Simulation summary

Calculations on the gas-phase reaction Sc(Me-amd)3 → Sc(CH3NC(CH3)NCH2)(Me-amd)2 + H (Me-amd: N,N'-dimethylacetamidinate) with a collision-limit estimate on ωB97M(2)//PBE0-D3(BJ) with Lindemann falloff (remark: not checked against measurements) yield an upper bound on the rate constant as log10(k/s⁻¹), 300 °C, 100 Pa N2 of -15.9.

With a collision-limit estimate on ωB97M(2)//PBE0-D3(BJ) with Lindemann falloff, we obtain for the gas-phase reaction CH3CH2NCH2 → CH2NCH2 + CH3 (remark: not checked against measurements) an upper bound on the rate constant as log10(k/s⁻¹), 300 °C, 100 Pa N2 of -12.2.

Calculations on the gas-phase reaction cyclo[C(CHCHO)CHCHCHCH] → cyclo[C(CHCO)CHCHCHCH] + H with a collision-limit estimate on ωB97M-V//PBE0-D3(BJ) with Lindemann falloff (remark: not checked against measurements) yield an upper bound on the rate constant as log10(k/s⁻¹), 300 °C, 100 Pa N2 of -10.7.